First-principles data

With ωB97M-V/SMD//B3LYP-D4, we obtain for the reaction of Hf(OH)₃(NHHf(OH)₃) with H₂O₂ in water to yield Hf(OH)₃(OOH) and Hf(OH)₃(NH₂) (undissociated molecules at 1 mol/L in pure water, no explicit solvent) (remark: checked against only a few measurements) a ΔG at 25 °C of -66.5 kJ/mol and a ΔE_rxn (electronic) of -53.6 kJ/mol.
With PBE0-D3(BJ)/SMD//B3LYP-D4, we obtain for the aqueous reaction HF + Ti(OH)3(NHTiF3) → TiF4 + Ti(OH)3(NH2) (undissociated molecules at 1 mol/L in pure water, no explicit solvent) (remark: checked against only a few measurements; the continuum hydrates HF too weakly) a ΔG at 25 °C of -105.6 kJ/mol.
Calculations on the reaction of HOCl with SiH(SiH₃)(OSiH₃)₂ in water to give HCl and SiH(OSiH₃)₃ (undissociated molecules at 1 mol/L in pure water, no explicit solvent) with ωB97M-V/C-PCM//B3LYP-D4 (remark: checked against only a few measurements) yield a ΔG at 25 °C of -471.8 kJ/mol.
Calculations on the reaction of H₂O with SiF₃(CH₂OH) in water to give CH₃OH and SiF₃(OH) (undissociated molecules at 1 mol/L in pure water, no explicit solvent) with PBE0-D3(BJ)/SMD//B3LYP-D4 (remark: checked against only a few measurements) yield a ΔG at 25 °C of -105.7 kJ/mol.
Calculations on the aqueous reaction H3PO4 + Sc(OH)2(OScCl2(H2O))(H2O) → ScCl2(OP(O)(OH)2)(H2O) + Sc(OH)3(H2O) (undissociated molecules at 1 mol/L in pure water, no explicit solvent) with ωB97M-V/SMD//B3LYP-D4 (remark: checked against only a few measurements) yield a ΔG at 25 °C of 7.4 kJ/mol and a ΔE_rxn (electronic) of 9.2 kJ/mol.
Calculations on the aqueous reaction HF + Ge(OH)(OGeH3)3 → GeH3(OH) + GeF(OH)(OGeH3)2 (undissociated molecules at 1 mol/L in pure water, no explicit solvent) with r2SCAN-D4/SMD//B3LYP-D4 (remark: checked against only a few measurements; the continuum hydrates HF too weakly) yield a ΔG at 25 °C of -30.1 kJ/mol.
Calculations on the reaction of HF with Si(OH)₃(SiH₂F) in water to give SiH₃F and SiF(OH)₃ (undissociated molecules at 1 mol/L in pure water, no explicit solvent) with DLPNO-CCSD(T)/CBS//B3LYP-D4 plus ωB97M-V/SMD solvation (remark: checked against only a few measurements; the continuum hydrates HF too weakly) yield a ΔG at 25 °C of -170.0 kJ/mol.
With PBE0-D3(BJ)/SMD//B3LYP-D4, we obtain for the transformation of SiF₃(OSiF₃) + H₃PO₄ into SiF₃(OP(O)(OH)₂) + SiF₃(OH) with H2O as the solvent (undissociated molecules at 1 mol/L in pure water, no explicit solvent) (remark: checked against only a few measurements) a ΔG at 25 °C of 9.4 kJ/mol.
Calculations on the reaction of NH₂OH with GeH(OH)₂(GeH₃) in water to give GeH(OH)₂(ONH₂) and GeH₄ (undissociated molecules at 1 mol/L in pure water, no explicit solvent) with PBE0-D3(BJ)/SMD//B3LYP-D4 (remark: checked against only a few measurements) yield a ΔG at 25 °C of 2.5 kJ/mol.
With r2SCAN-D4/SMD//B3LYP-D4, we obtain for the reaction CH₃C(O)OOH + SiF₃(SiH(SiH₃)₂) → CH₃COOH + SiF₃(OSiH(SiH₃)₂) in aqueous solution (undissociated molecules at 1 mol/L in pure water, no explicit solvent) (remark: checked against only a few measurements) a ΔG at 25 °C of -496.0 kJ/mol.
Calculations on the aqueous reaction HOOCCOOH + Al(OH)2(NHAl(OH)2(H2O))(H2O) → Al(OH)2(OC(O)(C(O)(OH)))(H2O) + Al(OH)2(NH2)(H2O) (undissociated molecules at 1 mol/L in pure water, no explicit solvent) with ωB97M-V/C-PCM//B3LYP-D4 (remark: checked against only a few measurements) yield a ΔG at 25 °C of -55.6 kJ/mol.
Calculations on the aqueous reaction H3PO4 + SiF(OH)2(CH2SiH3) → SiH3(CH3) + SiF(OH)2(OP(O)(OH)2) (undissociated molecules at 1 mol/L in pure water, no explicit solvent) with PBE0-D3(BJ)/SMD//B3LYP-D4 (remark: checked against only a few measurements) yield a ΔG at 25 °C of -72.2 kJ/mol.
Calculations on the reaction of H₂O₂ with Si(OH)₃(OGeF₃) in water to give GeF₃(OOH) and Si(OH)₄ (undissociated molecules at 1 mol/L in pure water, no explicit solvent) with ωB97M-V/SMD//B3LYP-D4 (remark: checked against only a few measurements) yield a ΔG at 25 °C of 25.6 kJ/mol and a ΔE_rxn (electronic) of 31.5 kJ/mol.
With PBE0-D3(BJ)/SMD//B3LYP-D4, we obtain for the reaction of H₃PO₄ with Se(GeH₃)(GeH₂OH) in water to give P(O)(OH)₂(OGeH₂OH) and SeH(GeH₃) (undissociated molecules at 1 mol/L in pure water, no explicit solvent) (remark: checked against only a few measurements) a ΔG at 25 °C of 17.9 kJ/mol.
With PBE0-D3(BJ)/SMD//B3LYP-D4, we obtain for the aqueous reaction SiH2(CH3)2 + H2O → SiH(OH)(CH3)2 + H2 (undissociated molecules at 1 mol/L in pure water, no explicit solvent) (remark: checked against only a few measurements) a ΔG at 25 °C of -65.4 kJ/mol.
With r2SCAN-D4/SMD//B3LYP-D4, we obtain for the aqueous reaction HF + C2H8O2Si2 (SMILES O[Si]1(O)C[SiH2]C1) → SiF(OH)2(CH2SiH2CH3) (undissociated molecules at 1 mol/L in pure water, no explicit solvent) (remark: checked against only a few measurements; the continuum hydrates HF too weakly) a ΔG at 25 °C of -196.8 kJ/mol.
Calculations on [SiF₃(BH₃)]⁻ + CH₃C(O)OOH → [SiF₃(OBH₃)]⁻ + CH₃COOH (in water) (undissociated molecules at 1 mol/L in pure water, no explicit solvent) with DLPNO-CCSD(T)/CBS//B3LYP-D4 plus ωB97M-V/SMD solvation (remark: checked against only a few measurements) yield a ΔG at 25 °C of -466.3 kJ/mol.
With PBE0-D3(BJ)/SMD//B3LYP-D4, we obtain for the aqueous reaction H2O + H16GeOSi9 (SMILES O[Si]12[SiH2][SiH]3[SiH2][SiH]([SiH2][SiH]([SiH2]3)[GeH2]1)[SiH2]2) → H18GeO2Si9 (SMILES O[Si]1(O)[SiH2][SiH]2[SiH2][SiH]([GeH3])[SiH2][SiH]([SiH2]2)[SiH2]1) (undissociated molecules at 1 mol/L in pure water, no explicit solvent) (remark: checked against only a few measurements) a ΔG at 25 °C of -22.6 kJ/mol.
With ωB97M-V/SMD//B3LYP-D4, we obtain for the reaction of NH₂OH with SiH₂(OH)(SbH₂) in water to give SiH₂(OH)(ONH₂) and SbH₃ (undissociated molecules at 1 mol/L in pure water, no explicit solvent) (remark: checked against only a few measurements) a ΔG at 25 °C of -74.7 kJ/mol and a ΔE_rxn (electronic) of -69.3 kJ/mol.
With DLPNO-CCSD(T)/CBS//B3LYP-D4 plus ωB97M-V/SMD solvation, we obtain for the aqueous reaction H3PO4 + Y(OH)2(OYF2(H2O))(H2O) → YF2(OP(O)(OH)2)(H2O) + Y(OH)3(H2O) (undissociated molecules at 1 mol/L in pure water, no explicit solvent) (remark: checked against only a few measurements) a ΔG at 25 °C of -27.0 kJ/mol.
Calculations on the reaction of H₂O with Sn(OH)₃(NHSnF₃) in water to give Sn(OH)₃(NH₂) and SnF₃(OH) (undissociated molecules at 1 mol/L in pure water, no explicit solvent) with LC-ωPBE-D3(BJ)/SMD//B3LYP-D4 (remark: checked against only a few measurements) yield a ΔG at 25 °C of -3.6 kJ/mol.
With LC-ωPBE-D3(BJ)/SMD//B3LYP-D4, we obtain for the reaction of Hf(OH)₃(OHf(OH)₃) with NH₃ in water to yield Hf(OH)₃(NH₂) and Hf(OH)₄ (undissociated molecules at 1 mol/L in pure water, no explicit solvent) (remark: checked against only a few measurements) a ΔG at 25 °C of 76.0 kJ/mol.
With PBE0-D3(BJ)/SMD//B3LYP-D4, we obtain for the reaction of NH₂OH with Si(SiH₃)₄ in water to give Si(ONH₂)(SiH₃)₃ and SiH₄ (undissociated molecules at 1 mol/L in pure water, no explicit solvent) (remark: checked against only a few measurements) a ΔG at 25 °C of -20.4 kJ/mol.
With ωB97M-V/SMD//B3LYP-D4, we obtain for the reaction of Br₂ with Al(OH)₂(AsH₂)(H₂O) in water to give AsH₂Br and AlBr(OH)₂(H₂O) (undissociated molecules at 1 mol/L in pure water, no explicit solvent) (remark: checked against only a few measurements) a ΔG at 25 °C of -267.2 kJ/mol and a ΔE_rxn (electronic) of -267.2 kJ/mol.
Calculations on the reaction of CH₃C(O)OOH with SiH₃(CH₃) in water to give CH₃COOH and SiH₂(OH)(CH₃) (undissociated molecules at 1 mol/L in pure water, no explicit solvent) with LC-ωPBE-D3(BJ)/SMD//B3LYP-D4 (remark: checked against only a few measurements) yield a ΔG at 25 °C of -427.9 kJ/mol.
Calculations on the aqueous reaction HOCl + GeH(SiH3)3 → HCl + Ge(OH)(SiH3)3 (undissociated molecules at 1 mol/L in pure water, no explicit solvent) with ωB97M-V/C-PCM//B3LYP-D4 (remark: checked against only a few measurements) yield a ΔG at 25 °C of -252.3 kJ/mol.
With PBE0-D3(BJ)/SMD//B3LYP-D4, we obtain for the aqueous reaction H2O + Ge(OH)(OGeOH) → Ge(OH)2 + Ge(OH)2 (undissociated molecules at 1 mol/L in pure water, no explicit solvent) (remark: checked against only a few measurements) a ΔG at 25 °C of -4.6 kJ/mol.
With ωB97M-V/SMD//B3LYP-D4, we obtain for the reaction of HF with Zn(OH)(TeH)(H₂O)₂ in water to give ZnF(OH)(H₂O)₂ and TeH₂ (undissociated molecules at 1 mol/L in pure water, no explicit solvent) (remark: checked against only a few measurements; the continuum hydrates HF too weakly) a ΔG at 25 °C of 16.9 kJ/mol and a ΔE_rxn (electronic) of 31.7 kJ/mol.
Calculations on the reaction H₂O + Ga(OH)₂(OGaCl₂(H₂O))(H₂O) → GaCl₂(OH)(H₂O) + Ga(OH)₃(H₂O) in water (undissociated molecules at 1 mol/L in pure water, no explicit solvent) with r2SCAN-D4/SMD//B3LYP-D4 (remark: checked against only a few measurements) yield a ΔG at 25 °C of 43.2 kJ/mol.
Calculations on the reaction of Si(NH₂)₃(NHSiF₃) with H₂O in water to give Si(NH₂)₄ and SiF₃(OH) (undissociated molecules at 1 mol/L in pure water, no explicit solvent) with LC-ωPBE-D3(BJ)/SMD//B3LYP-D4 (remark: checked against only a few measurements) yield a ΔG at 25 °C of -14.0 kJ/mol.
Calculations on the reaction of NH₂OH with SiH(OH)(GeH₃)₂ in water to give SiH(OH)(GeH₃)(ONH₂) and GeH₄ (undissociated molecules at 1 mol/L in pure water, no explicit solvent) with r2SCAN-D4/SMD//B3LYP-D4 (remark: checked against only a few measurements) yield a ΔG at 25 °C of -81.1 kJ/mol.
With LC-ωPBE-D3(BJ)/SMD//B3LYP-D4, we obtain for the aqueous reaction Br2 + Cd(OH)(TeH)(H2O)2 → TeHBr + CdBr(OH)(H2O)2 (undissociated molecules at 1 mol/L in pure water, no explicit solvent) (remark: checked against only a few measurements) a ΔG at 25 °C of -153.7 kJ/mol.